First-principles data

Task: estimate the r2SCAN molecular dynamics result for the recoil ejection of Si from the surface of Si(100)(2×1) with every dimer capped by OH on one atom and H on the other, the OH groups all on the same side of the row (out-of-plane outward kick to Si, recoil energy 14.11 eV, surface bonds 4 Si-Si, 3.26 Å below the highest atom, 1.18 nm² cell, T 0 K, one MD run).
Answer: vertical rise Δz of Si at 53.76 fs 3.52 angstrom, vertical rise Δz of Si at 65.36 fs 4.04 angstrom, vertical rise Δz of Si at 77.36 fs 4.52 angstrom, vertical rise Δz of Si at 90.86 fs 5.02 angstrom, vertical rise Δz of Si at 105.86 fs 5.53 angstrom and vertical rise Δz of Si at 120.86 fs 6.02 angstrom